r2SCAN on HSE06 geometries run on cubic BN, vacancy–magnesium complex (V_N–Mg_B), charge +1, spin 1/2, about C3v symmetry, nucleus: B with 3 N at 1.48 to 1.49 Å, with the most spin, mean of 3 alike finished: quadrupole coupling eQVzz/h of ¹¹B = 3.32 MHz, net spin on the atom (in its Voronoi cell) = 0.168 electrons